First-principles data

| Crystal | System | Method | Remark | C 1s binding energy (referenced to the vacuum level of the adsorbate-free surface, calibrated to one measured line) [eV] |
|---|---|---|---|---|
| SiO2 (amorphous, dried, strained and exposed Si, free OH: 1.4/nm²) | C atom (bonded to 3 H and N; one of 8 alike) of intact adsorbed Sn(NMe2)4, coverage 0.69 per nm² | PBEsol ΔSCF on r2SCAN+rVV10 geometries | its lab check passed, but had no case like this; one small patch, and a learned potential made the glass; the surface is metastable, as it has a lower form | 291.63 |